{"formula": "InAg2Sb", "sg": "Pmm2, orthorhombic", "xc": "PET-OMAD-S (machine-learned potential)", "formation enthalpy [eV/atom]": 0.08}
{"formula": "SnSi5Ge6", "sg": "P3m1, trigonal", "xc": "DFT-PBEsol", "cell parameter a [Å]": 3.987, "cell length c [Å]": 19.58}